With DFT (LDA), we obtain for PbSe$_2$ [No. 140] (+1.5% equibiaxial strain in (001)) a lowest optical phonon frequency at Γ (imaginary shown as negative) of -48.14 cm-1.
Calculations on Li$_4$RaSb$_2$ [No. 166] with DFT-HSE06 yield a lowest optical phonon frequency at Γ (imaginary shown as negative) of 59.83 cm-1.
Calculations on Ba$_2$Ag$_5$SbSe$_5$S [No. 8] with DFT-PBEsol yield a lowest optical phonon frequency at Γ (imaginary shown as negative) of -69.65 cm-1.
With DFT-PBEsol, we obtain for TaNb$_3$Mo$_3$Al [No. 146] a lowest optical phonon frequency at Γ (imaginary shown as negative) of 121.4 cm-1, a ρ$_{ph}$(300 K) in the ab plane of 45.43 μΩ·cm, a phonon-limited electrical resistivity ρ$_c$ at 300 K of 43.91 μΩ·cm, a dimensionless electron–phonon coupling λ$_{el}$-ph of 0.492 and an electronic mean free path at T = 300 K of 3.767 nm.
With rVV10, we obtain for ZrSnSSe$_3$ [No. 156] (pressure: 1 GPa) a lowest optical phonon frequency at Γ (imaginary shown as negative) of 26.44 cm-1.
With DFT-PBEsol, we obtain for MgZrIrNi [No. 216] a lowest optical phonon frequency at Γ (imaginary shown as negative) of 133.9 cm-1.
With PET-MAD-S 1.6 (machine-learned potential), we obtain for Ta3Nb5Pt2 [Amm2] (+2.4% shear strain between [010] and [100]) a lowest optical phonon frequency at Γ (imaginary shown as negative) of 28.46 cm-1.
Calculations on L12 TiRh$_3$ (uniaxial strain ε = +3% along [001]) with DFT-PBEsol yield a lowest optical phonon frequency at Γ (imaginary shown as negative) of 159.2 cm-1.
Calculations on SnZnO2 [P63mc] with r2SCAN+rVV10 yield a lowest optical phonon frequency at Γ (imaginary shown as negative) of 15.86 cm-1.
With DFT-PBEsol, we obtain for SnPb2SSe2 [P-3m1] a lowest optical phonon frequency at Γ (imaginary shown as negative) of 46.77 cm-1.
With r2SCAN+D3(BJ), we obtain for ReMoS$_3$Te [No. 156] (pressure: 3 GPa) a lowest optical phonon frequency at Γ (imaginary shown as negative) of 34.01 cm-1.
With MACE-MPA-0+D3(BJ) (machine-learned potential), we obtain for CsCl$_3$ [No. 166] a lowest optical phonon frequency at Γ (imaginary shown as negative) of 53.15 cm-1.
With EAM (force field), we obtain for B11 TiCu (-2.4% equibiaxial strain in (100)) a lowest optical phonon frequency at Γ (imaginary shown as negative) of 159.0 cm-1.
Calculations on LaScPt$_2$Zn [No. 119] (+1.5% equibiaxial strain in (001)) with PET-OMAD-S (machine-learned potential) yield a lowest optical phonon frequency at Γ (imaginary shown as negative) of 58.11 cm-1.
Calculations on MgY$_2$SnO$_6$ [No. 148] with DFT (LDA) yield a lowest optical phonon frequency at Γ (imaginary shown as negative) of 149.7 cm-1, a one-third of the trace of the high-frequency dielectric tensor of 4.145, a directionally averaged long-wavelength refractive index of 2.036 and an extraordinary minus ordinary refractive index of -0.029.
Calculations on Al2WO6 [P-31m] with DFT-PBEsol yield a lowest optical phonon frequency at Γ (imaginary shown as negative) of 260.1 cm-1, a one-third of the trace of the high-frequency dielectric tensor of 5.308, an average lattice thermal conductivity at 300 K of 22.74 W/m·K, a lattice thermal conductivity perpendicular to the c axis at 300 K of 21.39 W/m·K, a κ$_L$ along the c axis at 300 K of 25.43 W/m·K and an average lattice thermal conductivity of the isotopically pure crystal at 300 K of 22.97 W/m·K.